First-principles data

DFT-HSE06 predicts that Cd2Si2AsP3 [C2, no. 5] has a calculated energy band gap of 1.9 eV.